Simulation summary

* Zr₄GeTe₅ in C2/m, No. 12: r2SCAN+rVV10 bulk modulus K 40 GPa
* Ta3GaC in Cmcm: DFT-PBEsol bulk modulus K 233 GPa
* Cu2TcI6 in R-3: r2SCAN+rVV10 bulk modulus K 20 GPa
* WMo7 in R-3m: DFT-r2SCAN bulk modulus K 278 GPa